DFT results

Task: estimate the r²SCAN shifted to the HSE06 gap result for Nb2Ti2Y4O15 (Imm2).
Answer: photon energy hν at the 1 per micron onset of direct absorption 4.31 eV, calculated offset of the absorption onset above the band gap 0.08 eV, photon energy hν at the 10 per micron onset of direct absorption 4.44 eV, direct optical absorption coefficient α at λ = 589 nm 0.00 per μm and maximum theoretical PV efficiency for a 0.5-micrometer-thick absorber (direct absorption only) 0.0 %

Q: What does r²SCAN shifted to the HSE06 gap give for Cs2Ga2O7B2 (P21/c)?
A: The photon energy hν at the 1 per micron onset of direct absorption is 6.16 eV, the calculated offset of the absorption onset above the band gap is 0.42 eV, the photon energy hν at the 10 per micron onset of direct absorption is 7.11 eV, the direct optical absorption coefficient α at λ = 589 nm is 0.00 per μm and the maximum theoretical PV efficiency for a 0.5-micrometer-thick absorber (direct absorption only) is 0.0 %.